BaSnSSe (space group Pmm2)
functional: r2SCAN
hole mass (harmonic mean over directions): 0.190 m_e

Ta₃Ni₂ (space group I4/mmm)
functional: HISS
remark: without LO-TO splitting
top optical phonon: 239 cm-1

Fe₆TlGe (space group P4/mmm)
functional: r2SCAN
volume: 13.3 Å³/atom

TiV₃C₄ (space group Pmm2)
functional: r2SCAN-L
energy of formation: -0.13 eV/atom

PtAsO₂F₆ (space group Cmmm)
functional: HSE06+D3(BJ)
lowest optical phonon at the zone centre (negative if imaginary): -503.7 cm⁻¹

Y2ScGa6 (space group P6/mmm)
functional: TM
remark: doubtful: it relaxed to a cell whose proportions differ from the given one's by over 8%
density of states within about 0.2 eV of the Fermi level: 0.436 states/eV per atom

Al₄PAs₂Sb (space group P4̄m2)
functional: HISS
computed smallest direct gap: 1.903 eV

Sr₄As₂N (space group I4/mmm)
functional: r2SCAN
volume: 28.3 Å³/atom